With PBE+D3(BJ), we obtain for a neutral Ga-site vacancy (site 4 of 8) in ordered GaTe0.5Se0.5 (P3m1) (supercell of 48 atoms) an average outward displacement of the defect's nearest neighbors of -0.363 Å and a largest host-atom relaxation distance of 1.435 Å. Calculations on a neutral Se-site vacancy (site 3 of 5) in Cd4Zn2SSe5 (P3m1) (supercell of 36 atoms) with r²SCAN yield an average outward displacement of the defect's nearest neighbors of -0.359 Å and a largest host-atom relaxation distance of 0.595 Å. With r²SCAN, we obtain for a neutral Si-site vacancy in ordered Ge0.5Si0.5O2 (I-4) (supercell of 30 atoms) an average outward displacement of the defect's nearest neighbors of -0.206 Å and a largest host-atom relaxation distance of 0.898 Å. Calculations on a neutral Ge vacancy (site 2 of 6) in SnGe6Si (P3m1) (32-atom cell) with GGA-PBEsol yield an average outward displacement of the defect's nearest neighbors of -0.274 Å and a largest host-atom relaxation distance of 0.363 Å.